Calculated properties

Formula & Case & Theory & Remark & Result \\
\hline
Ru(dmbd)(CO) adsorbed on Al/Ru-terminated RuAl(110) & dmbd: 2,3-dimethylbutadiene & rev-vdW-DF2 & - & d_min(Ru–Al), adsorbate Ru to surface Al 2.54 angstrom; shortest bond from adsorbate Ru to surface Ru 2.70 angstrom; d_min(C–Ru), adsorbate C to surface Ru 2.03 angstrom; d_min(C–Al), adsorbate C to surface Al 2.52 angstrom; d_min(O–Ru), adsorbate O to surface Ru 2.24 angstrom; largest Ru-C bond length inside the adsorbate 2.21 angstrom \\
O_i in a-InGaZnO₄ (quench rate 270 K/ps) & site hosting a peroxide (O–O) dimer at q = 0, O neighbours In at 2.15, 2.21 Å and Zn at 2.36 Å, partner O neighbours Zn at 1.99, 2.12 Å & r2SCAN & a learned potential made the glass; not checked against measurements, and a related check on crystals missed; a single hole may be bound too weakly; one site in one model; a lower form of another sort isn't counted & correlation energy U -0.44 eV \\
clean (111) surface of rhodium & band of the Mo-F stretch of F bonded to Mo and Rh (mixed with the skeletal bend at Rh bonded to F and 9 Rh; the lower in wavenumber of 2 such; one mode per cell) at the reacting site after the step MoF6 → MoF5* + F*, slab model with a cell area of 1.0 nm² & r²SCAN+rVV10 & not checked against measurements; the product may have lower forms & IR intensity per cell with the field normal to the surface 0.1 km/mol \\
Mo(C₆H₆)₂ + SiH₃CH₃ reaction Mo(C₆H₆)₂(g) + 2 SiH₃CH₃(g) → MoSi₂(s) + 2 C₆H₆(g) + C₂H₄(g) + 4 H₂(g) & - & RPBE//rev-vdW-DF2 & this method missed its lab check, putting depositions too far uphill & ΔE_elec of reaction -1.45 eV; Gibbs free energy change at 200 °C for gaseous reactants and products each at 1 bar -3.96 eV; Gibbs free energy change at 300 °C for gaseous reactants and products each at 1 bar -4.42 eV; Gibbs free energy change at 400 °C for gaseous reactants and products each at 1 bar -4.88 eV \\